{"compound": "beta-Si3N4", "system": "vanadium-on-silicon substitution, defect charge of +1", "method": "r2SCAN meta-GGA", "distance from V to N (the 3 nearest N) [Å]": 1.80, "stretching force constant between V and N (the 3 nearest N) [eV/Å²]": 20.3, "distance from V to N (the 4th nearest N) [Å]": 1.81, "stretching force constant between V and N (the 4th nearest N) [eV/Å²]": 18.8}